wurtzite GaN (space group P63mc), S on N's site next to Sc on Ga's site, charge +1, C3v symmetry, atom: the defect's S, with 3 Ga and 1 Sc as neighbours; r2SCAN meta-GGA; Einstein frequency along the stiffest axis (all other atoms fixed): 368 1/cm; Einstein-oscillator wavenumber ν̃_E for one atom vibrating along its second-stiffest axis in an otherwise rigid lattice: 366 1/cm; ν̃_E (softest axis, all other atoms fixed): 356 1/cm
diamond (carbon), native C interstitial next to H in an interstitial position, charge 0, Cs symmetry, atom: the defect's H, with 1 C as neighbours; r2SCAN meta-GGA; Einstein frequency along the stiffest axis (all other atoms fixed): 3682 1/cm; Einstein-oscillator wavenumber ν̃_E for one atom vibrating along its second-stiffest axis in an otherwise rigid lattice: 1780 1/cm; ν̃_E (softest axis, all other atoms fixed): 1691 1/cm
zircon (ZrSiO4), substitutional P impurity at the Si site, charge -1, Cs symmetry, atom: the defect's P, with 3 O and 1 Si as neighbours; RPBE at r2SCAN's lattice; Einstein frequency along the stiffest axis (all other atoms fixed): 705 1/cm
2H-molybdenum disulfide, substitutional Se impurity at the S site next to H in an interstitial position, 2H polytype, at the measured lattice, charge 0, C1 symmetry, atom: the defect's H, with 1 S as neighbours; r2SCAN meta-GGA; Einstein frequency along the stiffest axis (all other atoms fixed): 2054 1/cm; Einstein-oscillator wavenumber ν̃_E for one atom vibrating along its second-stiffest axis in an otherwise rigid lattice: 620 1/cm; ν̃_E (softest axis, all other atoms fixed): 532 1/cm
4H-SiC (space group P63mc), Si on C's site next to vanadium (V, which isn't a vacancy) on Si's site, 4H polytype, charge 0, Cs but nearly C3v symmetry, atom: the defect's Si, with 3 Si and 1 V as neighbours; PBEsol at r2SCAN's lattice; Einstein frequency along the stiffest axis (all other atoms fixed): 462 1/cm
monoclinic zirconia, substitutional Si impurity at the Zr site next to an O vacancy, charge 0, at a 3-fold site of O, C1 symmetry, atom: the defect's Si, with 3 O as neighbours; r2SCAN meta-GGA; Einstein frequency along the stiffest axis (all other atoms fixed): 492 1/cm; Einstein-oscillator wavenumber ν̃_E for one atom vibrating along its second-stiffest axis in an otherwise rigid lattice: 432 1/cm; ν̃_E (softest axis, all other atoms fixed): 385 1/cm
c-boron nitride, substitutional Mg impurity at the B site next to a substitutional Si impurity at the B site, charge 0, C1 but nearly Cs symmetry, atom: the defect's Si, with 4 N as neighbours; r2SCAN meta-GGA; Einstein frequency along the stiffest axis (all other atoms fixed): 732 1/cm; Einstein-oscillator wavenumber ν̃_E for one atom vibrating along its second-stiffest axis in an otherwise rigid lattice: 684 1/cm; ν̃_E (softest axis, all other atoms fixed): 676 1/cm
zinc-blende indium phosphide (space group F-43m, cubic), substitutional B impurity at the In site next to H in an interstitial position, charge +1, C3v symmetry, atom: the defect's B, with 3 P and 1 H as neighbours; r2SCAN meta-GGA; Einstein frequency along the stiffest axis (all other atoms fixed): 587 1/cm; Einstein-oscillator wavenumber ν̃_E for one atom vibrating along its second-stiffest axis in an otherwise rigid lattice: 586 1/cm; ν̃_E (softest axis, all other atoms fixed): 376 1/cm
wurtzite BeO (space group P63mc), B on Be's site next to a vacancy of O, charge +1, C3v symmetry, atom: the defect's B, with 3 O as neighbours; HSE06 at r2SCAN's lattice; Einstein frequency along the stiffest axis (all other atoms fixed): 756 1/cm
α-germanium, substitutional P impurity next to O in an interstitial position, at the measured lattice, charge +1, Cs symmetry, atom: the defect's P, with 1 O and 3 Ge as neighbours; r2SCAN meta-GGA; Einstein frequency along the stiffest axis (all other atoms fixed): 568 1/cm; Einstein-oscillator wavenumber ν̃_E for one atom vibrating along its second-stiffest axis in an otherwise rigid lattice: 349 1/cm; ν̃_E (softest axis, all other atoms fixed): 341 1/cm
monoclinic HfO2 (space group P21/c), Na on Hf's site, charge -3, C1 symmetry, atom: the defect's Na, with 7 O as neighbours; RPBE at r2SCAN's lattice; Einstein frequency along the stiffest axis (all other atoms fixed): 302 1/cm
cubic Sc2O3 (space group Ia-3), Mg on Sc's site next to N on O's site, charge +3, C1 symmetry, atom: the defect's N, with 2 O and 3 Sc as neighbours; r2SCAN meta-GGA; Einstein frequency along the stiffest axis (all other atoms fixed): 914 1/cm; Einstein-oscillator wavenumber ν̃_E for one atom vibrating along its second-stiffest axis in an otherwise rigid lattice: 720 1/cm; ν̃_E (softest axis, all other atoms fixed): 240 1/cm
sapphire (alumina), substitutional C impurity at the Al site next to a substitutional C impurity at the Al site, charge +4, Ci symmetry, atom: the other of the defect's two C, with 3 O as neighbours; r2SCAN meta-GGA; Einstein frequency along the stiffest axis (all other atoms fixed): 1299 1/cm; Einstein-oscillator wavenumber ν̃_E for one atom vibrating along its second-stiffest axis in an otherwise rigid lattice: 1155 1/cm; ν̃_E (softest axis, all other atoms fixed): 739 1/cm